DFT results

r2SCAN predicts that In2GaN3 (P3m1) has a G_H of 64.04 GPa, an E_VRH of 168.5 GPa, a stiffness matrix element C11 of 251.3 GPa, a stiffness matrix element C12 of 103.0 GPa and a stiffness matrix element C13 of 89.05 GPa.
PBE predicts that trigonal Ga2CS (P3m1) has a CBM effective mass of 0.15 m_0.
PBEsol predicts that monoclinic SnGe2O6 (C2) (remark: doubtful) has a hole effective mass (harmonic mean over directions) of 5.234 m_0.
r2SCAN predicts that K2Mn4O7 (P-31m) has a calculated E_g sampled on the k-grid (possibly larger than the full-zone gap, set to 0 when less than 0.1 eV) of 0.00 eV.